[transition-state theory on rev-vdW-DF2//r²SCAN+rVV10] bare W(110), reaction [C7H18NSi]* + Hf(NMe2)4 → NMe2* + [C7H18NSi]Hf(NMe2)3* (Hf(NMe2)4 = tetrakis(dimethylamido)hafnium) at a full inhibitor layer of (diethylamino)trimethylsilane (bound by SiMe3(NEt2) → SiC7H18N* + ½ H2; 2.0 per nm²), 1.48 nm² cell, gas at 10 Pa (remark: not checked against measurements; an unconfirmed saddle; its electronic state is in doubt; with estimated vibrations): log10 of the rate constant of the reaction from the adsorbed state in s⁻¹ (250 °C) = -14.4
[PBEsol] diffusive transport of hydrogen along the Σ3[1-10](111) symmetric tilt GB in rhodium (fcc) (remark: the same calculation in r2SCAN missed its lab check): activation energy including any defect formation (along [1-10]) = 0.46 eV, activation energy including any defect formation (along [11-2]) = 0.46 eV, activation energy in the easiest direction minus the bulk's = -0.03 eV, activation energy in the easiest direction minus the bulk's, plus the segregation energy = -0.01 eV
[scalar-relativistic LDA] free pair of neutral argon and iron atoms, lowest electronic state found, relative to the separate atoms (remark: not checked against measurements): interaction energy (1.8 Å apart) = 1.798 eV, interaction energy (2 Å apart) = 0.663 eV, interaction energy (2.2 Å apart) = 0.191 eV, interaction energy (2.4 Å apart) = 0.017 eV, interaction energy (2.6 Å apart) = -0.045 eV, interaction energy (2.8 Å apart) = -0.066 eV
[RPBE//r²SCAN+rVV10] otherwise adsorbate-free Si(001)-(2×1) capped by one monolayer of Ge, reaction SiH2Cl* → SiHCl* + H* (decomposition of an adsorbed fragment; the group's H moves to a surface Ge atom that is three or more bonds from its site, and its Si atom bonds to a surface Ge atom that is three or more bonds from its site) at the two atoms of one dimer (Ge-SiH2Cl and Ge-Cl), 2.36 nm² cell (remark: r2SCAN+rVV10 missed its lab check on barriers; a lower path may exist; a state with two lone dangling bonds may have a lower, spin-polarized form): activation barrier = 2.35 eV
[PBEsol] Sr and Ti co-doped wurtzite AlN (8.33% and 8.33% of cation sites, respectively), stress-free, one quasi-random Al40Sr4Ti4N48 cell, single domain (remark: not checked against measurements): piezoelectric constant e33 = 1.60 C/m², piezoelectric constant e31 = -0.52 C/m², piezoelectric constant e15 = -0.38 C/m², piezoelectric constant e31,f of a clamped film = -1.17 C/m²
[binary-encounter-Bethe (BEB) theory on Hartree-Fock orbitals with an ωB97M-V threshold] gaseous W(CO)5(OH2), name: aquapentacarbonyltungsten (remark: not checked against measurements; its ionization threshold is unsure; Hartree-Fock's electronic state may differ from DFT's): peak total electron-impact ionization cross section = 21.1 Å², electron energy at the peak of the ionization cross section = 87 eV
[harmonic transition-state theory on r²SCAN+rVV10//rev-vdW-DF2] the reaction BO* → B* + O* on Si-terminated CoSi2(111) (remark: the same calculation in rev-vdW-DF2 missed its lab check on barriers; only an estimate, as no saddle converged): log10 of the forward rate constant in s⁻¹ (200 °C) = -7.4, log10 of the forward rate constant in s⁻¹ (300 °C) = -4.2, log10 of the forward rate constant in s⁻¹ (400 °C) = -1.9, log10 of the backward rate constant in s⁻¹ (300 °C, per site at unit coverages) = 9.4
[harmonic transition-state theory on optB88-vdW//rev-vdW-DF2] H-transfer step from adsorbed MoHF4 to the Mo(110) surface, MoHF4* → MoF4* + H* (remark: the same calculation in rev-vdW-DF2 missed its lab check on barriers): log10 of the forward rate constant in s⁻¹ (200 °C) = 12.2, log10 of the forward rate constant in s⁻¹ (300 °C) = 12.2, log10 of the forward rate constant in s⁻¹ (400 °C) = 12.3, log10 of the backward rate constant in s⁻¹ (300 °C, per site at unit coverages) = 7.6
[HSE06] O-vacancy defect near the interface of an amorphous Al2O3 film on amorphous InGaZnO4, 2.5 Å into the amorphous InGaZnO4 from interface 2, total charge +1, reaction: H in the O vacancy → the vacancy + H on a nearby anion (remark: one path at one site in one model; a doubtful saddle; an end point may not be fully relaxed; may include a change elsewhere in the stack; no saddle lies above both ends; more than one step, with one saddle converged; the path dips below its start; not checked against measurements): forward barrier = 0.86 eV
[r2SCAN] amorphous oxide with a metal composition of In:Ga:Zn = 2:1:1, H atom (neighbours In at 1.80 Å (which has 4 O); nearest O at 2.62 and 2.65 Å) at interstitial H (charge -1; as H on metal; nearest metals In at 1.8 Å, Ga at 2.4 Å, In at 2.6 Å, In at 3.2 Å and Zn at 3.4 Å) (remark: such values missed their lab check, which had only other elements; a learned potential made the glass; usually not the lowest form at this charge; includes a lasting rearrangement of the glass): quadrupole coupling C_Q of ²H = 0.052 MHz, field-gradient asymmetry η = 0.10
[B2GP-PLYP-D3(BJ)//ωB97X-D3(BJ)] gas-phase DEA pathway from Ru(CO)3(PF3) to the fragment anion PF3⁻ and its neutral counterpart Ru(CO)3 (remark: not checked against measurements): thermochemical threshold energy at 0 K = 2.16 eV
[HSE06] interstitial H in amorphous In-Ga-Zn-O with an In:Ga:Zn atomic ratio of 1:4:1, 174-atom sample no. 3 (remark: a learned potential made the glass; not checked against measurements; the RPA puts such levels lower in energy): transition level below conduction band (+1/-1, between each charge's most stable site, counting only the hydride at -1) = -0.27 eV, transition level below conduction band (+1/-1, between each charge's most stable site) = -0.18 eV
[r2SCAN] silicon-I, pair made of gold at a substitutional site and oxygen in an interstitial position, charge -1, Cs symmetry, local vibrational mode: the 2nd highest of 2, mostly of atoms other than the defect's O: share of the mode's kinetic energy (on a Si 1.62 Å from the defect's O, the higher in share of 2 such) = 0.50, share of the mode's kinetic energy (on a Si 1.62 Å from the defect's O, the lower in share of 2 such) = 0.44, share of the mode's kinetic energy (on the defect's O) = 0.02
[HISS] wurtzite AlN [P63mc], N on Al's site, net spin 2 μB at charge -2 and 1 μB at charge -3, in a metastable form at charge -3: mass-weighted displacement ΔQ between the charge states (-2/-3) = 2.68 amu^½ Å, largest displacement of an atom between the charge states (-2/-3) = 0.54 Å
[a collision-limit estimate on PBE0-D3(BJ)] gas-phase reaction Zr(NMe2)3(hfac) → Zr(NMe2)3 + hfac, hfac: hexafluoroacetylacetonato (remark: not checked against measurements): log10 of an upper bound on the high-pressure rate constant in s⁻¹ (200 °C) = -36.3, log10 of an upper bound on the high-pressure rate constant in s⁻¹ (300 °C) = -26.2, log10 of an upper bound on the high-pressure rate constant in s⁻¹ (400 °C) = -19.2
[r²SCAN+rVV10] a-Ta2O5 with an OH site density of 4.7 sites/nm², reaction OH* + aniline → NHPh* + H2O, 1.27 nm² cell (remark: one patch of a glass that a learned potential made; the slab has a lower form): H-O distance at the transition state (a bond that the reaction forms) = 1.13 Å, Ta-N distance at the transition state (a bond that the reaction forms) = 2.20 Å, N-H distance at the transition state (a bond that the reaction breaks) = 1.40 Å, Ta-O distance at the transition state (a bond that the reaction breaks) = 2.19 Å, lower bound on the transition state's imaginary frequency = 845 cm-1, zero-point correction to the transition-state energy (relative to the separated reactants) = -0.04 eV